{"formula": "EuLiP", "sg": "P63/mmc", "xc": "PBEsol", "formation energy [eV per atom]": -1.06}
{"formula": "CrSO4", "sg": "C2/c", "xc": "r2SCAN", "formation energy [eV per atom]": -1.66}